Simulation summary

HF2⁻-induced B–O cleavage of the anionic cluster [B(OH)F2-OSiH3]⁻ (a borosilicate glass model) in water, reactants plus 3 explicit H2O, etchant conc. 1 M, dissociative mechanism | LC-ωPBE-D3(BJ)/SMD//B3LYP-D4 (remark: this method missed its lab check; in ωB97M-V/SMD it lies below a neighboring minimum, so is no barrier from that side; continuum solvation is poor at so high a charge) | Gibbs energy of the first transition state relative to the separated reactants (B-O breaks and H transfer, 25 °C) 95.4 kJ/mol
a-Si:H with C_H = 10 at.% (simulation cell: H12Si108), reaction Si-Si + NH3 → Si-NH2 + H-Si of one molecule with one Si-Si bond, at one 2.48 Å bond picked for a low transition state, with the attacked Si bonded to 1 H and 3 Si, and the leaving Si to 4 Si at angles of 101°, 118° and 126° to the bond | r2SCAN on r2SCAN+rVV10 geometries (remark: the same calculation in r2SCAN+rVV10 missed its lab check on reaction energies; a learned potential made the glass; some cells of the glass have a lower form) | reaction energy (from the free gas and the empty glass, negative if favourable) -0.40 eV
diamond-cubic germanium, substitutional rhodium (Rh_Ge), μ_tot(q = +1) = 0 μB, μ_tot(q = 0) = 1 μB | DFT-HSE06 | mass-weighted displacement ΔQ between the charge states (+1/0) 3.29 amu^½ Å | largest displacement of an atom between the charge states (+1/0) 0.14 Å
ZnF2(110) surface, reaction Zn(HCOO)* + F* → Zn vacancy + ZnF(HCOO)(g) at a top Zn atom (originally bonded to 5 F), lateral cell area of 1.65 nm² | ωB97M-V//r2SCAN+rVV10 (remark: not checked against measurements) | desorption energy of the etch product 4.29 eV
Mo-site Ni in free-standing 2H-MoSe2 single layer | r2SCAN+rVV10 (remark: not checked against measurements) | formation energy when neutral (from fcc Ni and bcc Mo) 3.77 eV
dissociative electron ionisation of an isolated TeO2Cl2 molecule into TeOCl2⁺, atomic oxygen and 2 outgoing electrons | ωB97M-V//ωB97X-D3(BJ) (remark: not checked against measurements; unsure, as CCSD(T) disagrees) | thermochemical threshold energy at 0 K 12.10 eV
gas-phase ion-pair formation e⁻ + BH2(OSiMe3) → BH2⁺ + OSiMe3⁻ + e⁻ | PBE0-D3(BJ)//ωB97X-D3(BJ) (remark: not checked against measurements) | thermochemical threshold energy at 0 K 12.05 eV
La-doped wurtzite Al0.75Sc0.25N with La on 16.7% of cation sites, (0001) layer biaxially strained by 0%, one Al28Sc12La8N48 quasirandom cell, no configurational averaging | DFT (LDA) (remark: the same calculation in r2SCAN+rVV10 missed its lab check) | optical permittivity perpendicular to c 6.24 | optical permittivity along c 6.36
Ni(iPr-dad)2 adsorbed on Ni(111), iPr-dad: 1,4-diisopropyl-1,4-diazabutadiene | rev-vdW-DF2 | shortest bond from adsorbate N to surface Ni 1.96 Å | shortest bond from adsorbate C to surface Ni 2.00 Å | shortest bond from adsorbate H to surface Ni 1.79 Å | longest C-C bond length within the adsorbate 1.54 Å | longest Ni-N bond length within the adsorbate 2.08 Å | longest C-N bond length within the adsorbate 1.51 Å
gaseous TaClBr⁻, triplet, anion of: bromochlorotantalum | r2SCAN-D4//ωB97X-D3(BJ) (remark: the singlet is spin-contaminated, so the true gap is probably about twice this; a ground state's spin is unsure) | electronic energy of the singlet relative to the triplet -0.09 eV
cleavage of hydrogen from surface-bound SiHCH3, with SiCH3 and H both staying adsorbed, on NiSi2(111) terminated by silicon | harmonic transition-state theory on RPBE//rev-vdW-DF2 | log10 of the forward rate constant in s⁻¹ (200 °C) 9.6 | log10 of the forward rate constant in s⁻¹ (300 °C) 10.2 | log10 of the forward rate constant in s⁻¹ (400 °C) 10.6 | log10 of the backward rate constant in s⁻¹ (300 °C, per site at unit coverages) 9.0
clean (100)-oriented tungsten surface, one impact of a neutral 25 eV He atom, normal incidence, impact parameters 0.81 Å to top-layer W and 1.67 Å to W at depth 1.5 Å, slab at 0 K, depth measured from the topmost host atom, positive inward | r2SCAN molecular dynamics (remark: one trajectory, not a mean) | depth of the projectile (at 0.4 fs) -3.42 Å | depth of the projectile (at 2.2 fs) -2.77 Å | depth of the projectile (at 4.1 fs) -2.12 Å | depth of the projectile (at 6 fs) -1.47 Å | depth of the projectile (at 8 fs) -0.84 Å | depth of the projectile (at 10.5 fs) -0.42 Å